Computed values

HSE06 on r²SCAN+rVV10 geometries predicts that 2H-WS2 (P63/mmc) with N on 2.08% of the S sites (7.7×10²⁰ cm⁻³) (bulk layered crystal, periodic array of neutral dopants, at the undoped r2SCAN+rVV10 lattice, no spin-orbit coupling) (remark: not checked against measurements; its carriers are neither clearly free nor bound) has a band velocity relative to the undoped band's (corrected for the array's band folding, valence band, at the level that one hole per dopant would reach) of 0.93, a fraction of spectral weight preserved in the unfolded valence band at the energy that one hole per impurity atom would reach of 55 %, a share of the band on N (valence band, at the level that one hole per dopant would reach) of 11 % and a share of the band on the replaced atom before doping (valence band, at the level that one hole per dopant would reach) of 0.6 %.
DFT-PBEsol predicts that the P21/c monoclinic phase of Hf0.5Zr0.5O2 with Mg dopants at 3.12% of cation sites and charge-neutralizing O vacancies at 1.56% of sites (clamped to the polar phase's (001) plane at +1% biaxial strain, in its own lowest orientation, one quasi-random Zr16Hf15MgO63 cell) (remark: not checked against measurements) has a minimum pseudocubic lattice parameter of 5.083 Å, a middle pseudocubic lattice parameter of 5.239 Å and a longest cell edge in the pseudocubic setting of 5.286 Å.
transition-state theory on HSE06-D3(BJ)//r²SCAN+rVV10 gives tricarbonyl(2,3-dimethylbutadiene)ruthenium adsorbed on a full inhibitor layer of acetic acid (bound by AcOH + OH* → C2H3O2* + H2O; 3.4 per nm²) on a-SiO2 with a surface OH coverage of 4.1 per nm² (1.45 nm² cell, gas at 10 Pa) (remark: not checked against measurements; one patch of a glass that a learned potential made; the slab has a lower form; with estimated vibrations) a log10 of the equilibrium fractional coverage by the intact molecule at 250 °C, ignoring reactions of -7.8.
rev-vdW-DF2 gives Rh(111): AlH(acac)* -> AlH* + acac* (acac: acetylacetonate) (remark: this method puts whole depositions too far uphill) a reaction energy for separately adsorbed reactants and products of 1.44 eV.
LAK on r²SCAN geometries gives an O atom (bonded to 3 Ga; 2.75 Å from the defect) at an O vacancy (charge +2; the missing O was bonded to 1 In and 2 Ga; nearest metals Ga at 2.1 Å, Ga at 2.3 Å, Ga at 2.5 Å, In at 2.9 Å and Ga at 2.9 Å) in amorphous In-Ga-Zn oxide (In:Ga:Zn = 1:4:1) (remark: such values missed their lab check; a learned potential made the glass) a C_Q (e²qQ/h) of ¹⁷O of 5.46 MHz.
CCSD(T)//ωB97X-D3(BJ) gives the gas-phase dissociative electron attachment e⁻ + OsCl → Os + Cl⁻ (remark: not checked against measurements; includes a large, rough spin-orbit shift) a thermodynamic threshold (T = 0 K) of -0.14 eV.
transition-state theory on r²SCAN+rVV10 predicts that the reaction Hf(NMe2)4 → C8H23HfN4* + H* (by C-H scission; Hf(NMe2)4 = tetrakis(dimethylamido)hafnium) at a full inhibitor layer of methoxytrimethylsilane (bound by SiMe3(OMe) → SiC4H11O* + ½ H2; 2.7 per nm²), less one molecule per cell, on W (110), bare (1.48 nm² cell, gas at 10 Pa) (remark: not checked against measurements; with estimated vibrations) has an Arrhenius parameter E_a for the rate constant from the adsorbed state at 250 °C of 0.38 eV, a log₁₀ of the Arrhenius prefactor for the surface reaction starting from the adsorbed state, in s⁻¹, at 250 °C of 8.5, a lg(k/s⁻¹) for the reaction starting from the adsorbed state, 250 °C of 4.8, a lg(k_rev/s⁻¹), T = 250 °C of -1.0 and a log10 of the fraction of impinging molecules that react at 250 °C of -4.7.
ωB97M-V//ωB97X-D3(BJ) predicts that gaseous AgMe (name: methylsilver) (remark: not checked against measurements) has an ionization energy without geometry relaxation of 8.40 eV, an adiabatic IP of 8.11 eV, an E(neutral) − E(anion) with both at the neutral equilibrium geometry of 0.35 eV, an adiabatic electron affinity of 0.44 eV and a first VDE of the corresponding monoanion of 0.43 eV.
r²SCAN+rVV10 predicts that the (0001) surface of AlN, three quarters of its topmost aluminum atoms capped by NH2 and the remainder by NH3, following adsorption of 1.0 HF per square nanometer (1.00 nm² cell) (remark: the polar slab has an unscreened field) has a number of cleaved back bonds in the supercell of 0.0.
DFT-PBEsol gives polar orthorhombic (Pca21) Hf0.5Zr0.5O2 with Sr on 3.12% of the cation sites and compensating vacancies on 1.56% of the O sites ((001) film at -3% biaxial strain, one quasi-random Zr16Hf15SrO63 cell, single domain, axis 1 the long one and 3 along the polarization as counted from fluorite) (remark: not checked against measurements) an elastic modulus C44 of 87 GPa, an elastic modulus C55 of 94 GPa and an elastic modulus C66 of 135 GPa.
r²SCAN on PBEsol geometries predicts that chlorine atoms randomly occupying rhodium lattice sites in AlRh (Pm-3m) (2.8 per 100 lattice sites, or 6% of the Rh sites) (remark: many defects may have changed form on relaxing) has a density of states at the Fermi level of 0.22 states/(eV atom).
r²SCAN+rVV10 gives Mo(NtBu)2(NMe2)2 adsorbed on bare Ru(0001) (coverage 0.63 per nm², intact) (remark: partly dissociated, with a bond stretched by over 18%) a Bader net charge on the adsorbed molecule or its fragments of -0.66 e and a work function change upon adsorption of -1.64 eV.
DD-PBE0 on HSE06 geometries predicts that the v(Ga)–v(O) pair in beta-Ga2O3 (charge 0, spin 1/2, on the Ga site with 4 O at a mean 1.84 Å and the O site with 3 Ga at a mean 1.91 Å, about Cs symmetry) has a total gallium spin population of -0.01 electrons and a total oxygen spin population of 1.01 electrons.
ωB97X-D3(BJ) predicts that the gas-phase oxidative addition of Si2H6 to IrCl(CO)3 to form Ir(SiH3)2Cl(CO)3 has an entropy of the singlet transition state relative to the separated reactants at 298 K and 1 bar of -167.6 J/(mol K) and a ΔZPE‡ (singlet, relative to separated reactants) of 5.4 kJ/mol.
hybrid DFT (HSE06) predicts that an O atom (bonded to 2 Si at 1.63 to 1.65 Å with an angle of 131°; 3.0 Å from the defect's centre; 0.9 Å into the amorphous SiO2 from the interface at the Si face (0001) of 4H-SiC) at a regular C-C bond with added H (charge -1; 0.5 Å into the 4H-SiC from the interface at the Si face (0001) of 4H-SiC) in a stack of polar-face SiO2/4H-SiC interface model 4 (remark: one small model of the interface; the named bond stays whole, and another breaks) has a q_IAO(O) in the ground state of -0.91 e.
r²SCAN ΔSCF on r²SCAN+rVV10 geometries gives a surface Al atom (bonded to 3 O, and to I of the adsorbate; 0.6 Å above the adsorbate-free surface's top heavy atom; one of 2 alike) beside reacted SiH2I2 (split into SiH (on O), H (on Al) and 2 × I (on Al)) on bare (0001) surface of α-Al2O3 (coverage 0.73 per nm²) (remark: its lab check passed, but had no case like this; other products may be lower) an Al 2p3/2 core-level shift with respect to the substrate line of -0.48 eV, an initial-state Al 2p3/2 chemical shift referenced to the substrate signal of -0.50 eV and a final-state (screening) contribution to the Al 2p3/2 binding energy shift from the substrate line of 0.02 eV.
HSE06 on r²SCAN geometries predicts that an O atom (bonded to 2 In and 2 Zn at 1.90 to 2.38 Å) in amorphous InGaZnO4 (cooled at 270 K/ps) (defect-free, quenched sample 1) (remark: such values missed their lab check; a learned potential made the glass) has a C_Q (e²qQ/h) of ¹⁷O of 3.36 MHz.
ωB97M-V//ωB97X-D3(BJ) gives gaseous CFClBrI (name: bromochlorofluoroiodomethane) an ionization energy without geometry relaxation of 9.89 eV and an adiabatic IP of 9.73 eV.
ωB97M-V//ωB97X-D3(BJ) gives the gas-phase protolysis IrCp(CO)2 + N2H4 → Ir(NH2NH)(CO)2 + CpH (remark: this method missed its lab check on transition metals' reaction enthalpies) an enthalpy of reaction at 298 K of 94.3 kJ/mol, a reaction free energy ΔG at 100 °C and 1 bar of 90.4 kJ/mol, a reaction free energy ΔG at 200 °C and 1 bar of 89.1 kJ/mol, a reaction free energy ΔG at 300 °C and 1 bar of 87.7 kJ/mol and a reaction free energy ΔG at 400 °C and 1 bar of 86.2 kJ/mol.
r²SCAN-D4/SMD//B3LYP-D4 gives Si–Si oxidation in SiF3–Si(SiH3)3 (Si cluster model) by CH3COOOH(aq) (3 further explicit waters, etchant at 1 mol/L, multistep oxidation) (remark: this method missed its lab check) a ΔG‡ at 25 °C (maximum rise in G from the reactants or any prior minimum) of 29.3 kJ/mol and a log10(k_Eyring/s⁻¹) per bond at 25 °C with 1 mol/L etchant of 7.7.
HSE06 on r²SCAN geometries gives an O atom (bonded to 2 Ga and 1 Zn; 3.02 Å from the defect) at an O vacancy (charge 0; the missing O was bonded to 2 Ga and 2 Zn; nearest metals Ga at 1.5 Å, Ga at 1.7 Å, Zn at 2.5 Å, Zn at 2.6 Å and Ga at 3.3 Å) in amorphous gallium-zinc oxide (5:1 Ga:Zn) (remark: such values missed their lab check; a learned potential made the glass) a C_Q (e²qQ/h) of ¹⁷O of 6.19 MHz.
r²SCAN + a Boltzmann size-effect model predicts that Ni3Sb (Pmmn) ((001) top surface, current along [100], single crystal with fully diffuse surfaces, with the a axis shorter than b) (remark: not checked against measurements; its bulk resistivity comes from a calculation that missed its lab check) has a resistivity of a 5 nm wide square wire at 295 K of 20.2 μΩ·cm, a resistivity of a 10 nm wide square wire at 295 K of 14.4 μΩ·cm and a resistivity of a 20 nm wide square wire at 295 K of 11.5 μΩ·cm.
PBE0-D3(BJ)//ωB97X-D3(BJ) predicts that the gas-phase dissociative electron attachment e⁻ + Co(CO)(NO)(NCMe) → Co(CO)(NCMe)⁻ + NO (NCMe: acetonitrile) (remark: not checked against measurements; a ground state's spin is unsure) has a thermodynamic threshold (T = 0 K) of 1.21 eV.
one-shot HSE06 on r²SCAN+rVV10 orbitals and geometries predicts that a free-standing (101) film of 7 cation layers cut from rutile (P42/mnm) TiO2 (bare) (remark: not checked against measurements; one-shot gaps come out too wide in this compound; the k-mesh can miss a band edge) has a bulk-referenced electron affinity (average of the two surfaces) of 3.76 eV.
PBE0-D3(BJ)/SMD//B3LYP-D4 predicts that the neutral hydrolysis of the SiHF-Si backbond in water on an edge of the H-capped Si10 cage model of Si(100) (3 further explicit waters, in pure water, associative path) (remark: this method missed its lab check) has a Gibbs free energy change from the separated reactants to the product complex at 25 °C of -40.8 kJ/mol.
ωB97M-V//ωB97X-D3(BJ) predicts that gaseous PtF5 (name: platinum pentafluoride) has a ΔE_relax (cation, neutral geometry → cation geometry) of -0.24 eV and an anion relaxation energy (E_relaxed − E_neutral geometry) of -0.27 eV.
DFT-PBEsol gives a single Ir adatom on Ir(111) with 25% of the surface-layer atoms replaced by Pd (remark: not checked against measurements; the added element's arrangement is assumed) an adatom migration barrier for hopping in the most favorable direction of 1.297 eV and an adatom–surface atom exchange barrier, E_ex of 1.662 eV.
r²SCAN+rVV10 with PBEsol's Born charges and ε∞ gives rutile TiO2 with 1 Ti replaced by Be and 2 interstitial hydrogen in a supercell of 16 formula units (lowest arrangement found, stress-free, space group P1, the ideal rutile cell's axes a ≤ b, single domain at 0 K and fixed strain) (remark: this method missed its lab check; the rutile cell is partly reconstructed; the rutile cell can't hold a distortion that may lower it; the cell is polar, so this may be a frozen ferroelectric's response; undoped rutile TiO2 comes out much too soft) an avg. static dielectric constant κ of 129, a zero-frequency relative permittivity along a of 89.9, a b-axis static k value of 99.7 and a static dielectric constant along c of 196.
PBEsol on r²SCAN geometries gives nickel impurity atoms dissolved in CTa (Fm-3m) (rich limits set by the pure elements or spontaneous vacancies, ignoring other compounds) (remark: the same calculation in r2SCAN missed its lab check) a Ta-rich equilibrium activation enthalpy of diffusion via V_C, with its most stable site as the zero of energy of 2.70 eV and an equilibrium activation energy for diffusion by the C vacancy mechanism, relative to its most stable site (C-rich limit) of 3.13 eV.
B3LYP-D4/C-PCM with no outer waters gives aqueous [As(C3H2O4)(OH)4]⁻ (trigonal bipyramidal, singlet, ligand bound by 1 carboxyl O; ligand, in any protonation state: malonate) a distance from the most positive H to its bonded O atom of 0.975 Å, a zero-point vibrational energy (ZPVE) of 292.1 kJ/mol and a coordination number of As of 5.
scalar-relativistic r²SCAN gives a single gas-phase pair of neutral As and Ba atoms (lowest electronic state found, spin-unrestricted) a ⟨S²⟩(R = 1.3 Å) of 0.75, a ⟨S²⟩(R = 1.4 Å) of 0.75, a ⟨S²⟩(R = 1.5 Å) of 0.75, a ⟨S²⟩(R = 1.6 Å) of 0.75, a ⟨S²⟩(R = 1.8 Å) of 0.75 and a ⟨S²⟩(R = 2 Å) of 0.76.
HSE06 on r²SCAN geometries predicts that an O atom (bonded to 2 In and 1 Ga; 2.75 Å from the defect) at interstitial H (charge -1; as a hydroxyl; nearest metals Ga at 2.4 Å, In at 2.6 Å, In at 2.7 Å, In at 3.2 Å and In at 3.2 Å) in amorphous In-Ga-Zn oxide (In:Ga:Zn = 2:2:1) (remark: such values missed their lab check; a learned potential made the glass; metals trap two of the electrons, and in HSE06 such forms are almost never as stable as charge +1; includes a lasting rearrangement of the glass) has a C_Q (e²qQ/h) of ¹⁷O of 4.47 MHz.